formula  symmetry  case  method  remark  result
the Mo vacancy on Mo/Si-terminated C11b MoSi2(103)  -  ideal cut  r2SCAN + transition-state theory with r2SCAN vibrations  this method missed its lab check on pure metals' adatoms; may include the magnetism of the slab's underside; uses lower magnetic states in which it wasn't relaxed; this ideal face wouldn't be stable in equilibrium  log10[D_d (cm²/s)] along [010] at T = 300 °C -22.8
WSi2  I4/mmm  W vacancy  PBEsol + transition-state theory with r2SCAN vibrations  the same calculation in r2SCAN missed its lab check on diffusion in compounds  log₁₀(D_d / cm² s⁻¹) of the defect itself at 300 °C, perpendicular to the c axis -51.7